SiHI2 adsorbed on Si-terminated IrSi(011) (axes b < a < c) precovered with 5.1 F per nm², 1.57 nm² cell by RPBE//rev-vdW-DF2 (remark: the same calculation in rev-vdW-DF2 missed its lab check on clean surfaces) => reaction energy to form it from the gases HI, SiH4 and H2 -1.61 eV
Al(CH3)2 on I-precovered (7.3 nm⁻²) Al-terminated γ-TiAl(110), simulation cell of 1.37 nm² in the surface plane by optB88-vdW//rev-vdW-DF2 (remark: the same calculation in rev-vdW-DF2 missed its lab check on clean surfaces; the surface itself rearranges; the layer rearranges into a lower form than its reference; an adsorbed state may be short-lived; the layer has a lower arrangement that the search missed; the search may have missed a lower arrangement of the layer; may include a further rebuilding of the surface) => formation energy with Al(s), CH4(g) and H2(g) as reference states 0.65 eV
CH3C(CH)O* on Al-terminated NiAl(100) by optB88-vdW//rev-vdW-DF2 (remark: the same calculation in rev-vdW-DF2 missed its lab check) => reaction energy to form it from the gases CH4, H2O and H2 0.75 eV
SiH3 adsorbate on a tetragonal WSi2(112) slab with Si termination and a pre-existing O adlayer of 12.9 atoms nm⁻², simulation cell of 1.24 nm² in the surface plane by rev-vdW-DF2 (remark: this method missed its lab check on clean surfaces; the surface itself rearranges; may include a further rebuilding of the surface) => ΔE_form (ref. SiH4(g) and H2(g)) -0.21 eV
interstitial H near the interface of amorphous Al2O3 on monolayer MoS2, 5.7 Å into the amorphous Al2O3 from interface 2, bonded to 1 O at charge +1, bonded to 2 Al at charge -1, Fermi level at the VBM of monolayer MoS2, against H2 molecules by HISS (remark: one site in one model; not checked against measurements) => E_f (q = 0) 2.41 eV, E_f (q = -1) 2.86 eV
near-interface Si vacancy at nitrided SiO2 on the polar faces of 4H-SiC, 1.3 Å into the 4H-SiC from interface 2, the C face, (000-1), of 4H-SiC against nitrided SiO2, at a site bonded to 2 C + 2 N, Fermi level at the VBM of 4H-SiC, against Si by r2SCAN (remark: one site in one model; not checked against measurements) => E_f (q = -3) 11.84 eV, E_f (q = -4) 15.40 eV
CHC(O)CHC(O)O adsorbed on Rh(100) by RPBE//rev-vdW-DF2 (remark: the same calculation in rev-vdW-DF2 missed its lab check) => reaction energy to form it from the gases CH4, H2O and H2 7.09 eV
CHC(C)O/Ir(100) adsorption system by RPBE//rev-vdW-DF2 (remark: the same calculation in rev-vdW-DF2 missed its lab check) => reaction energy to form it from the gases CH4, H2O and H2 4.62 eV